## Zr3O4F4 (space group P-43m)
r²SCAN results
remark: without LO-TO splitting
highest-frequency Γ mode without LO–TO splitting: 679 cm-1

## Tl3HgBr4 (space group P4/mmm, tetragonal)
r2SCAN+rVV10 results
volumetric mass density: 7.37 g cm⁻³
energy relative to competing phases: 76 meV atom⁻¹
atomisation energy per atom: 2.48 eV/atom
density of states at the Fermi energy: 0.05 per eV per atom

## NaBeF3 (space group Cc)
HSE06, on the structure from r2SCAN+rVV10, of the electrons alone, at long wavelengths results
HSE06 refractive index: 1.284
HSE06-calculated refractive-index anisotropy Δn: 0.010

## BiBr3 (space group P21/c)
r2SCAN+rVV10 results
remark: without LO-TO splitting
highest-frequency Γ mode without LO–TO splitting: 186 cm-1

## CdHTeF (space group P6_3, hexagonal)
r²SCAN results
net spin moment: 0.0 μB/atom

## Na2ZnGeSe4 (space group I-42m, tetragonal)
PET-MAD, quasi-harmonic to first order (on a structure that the potential relaxed and DFT didn't) results
average linear thermal expansion coefficient at room temperature (machine-learning potential): 34.5 10⁻⁶/K
thermodynamic Grüneisen parameter at room temperature computed with a machine-learned interatomic potential: 1.75
a-axis CTE at room temperature (MLIP): 48.4 10⁻⁶/K
b-axis CTE at room temperature (ML potential): 48.4 10⁻⁶/K
linear thermal expansion coefficient αc at room temperature calculated with a machine learning interatomic potential: 6.8 10⁻⁶/K

## Li2In3 (space group P4/mmm, tetragonal), wavelength: 532, thickness: 10
PBEsol results
CIE b*: 1
metric chroma (C*): 1
α_sol (flat surface): 15 %
visible light transmittance of a film 10 nm thick: 20 %
width of the hyperbolic energy window: 0.00 eV
difference in reflectivity between polarization directions at a wavelength of 532 nm: 0 points

## ScCdAsSe (space group P3m1)
r²SCAN results
calculated minimum direct energy gap: 1.29 eV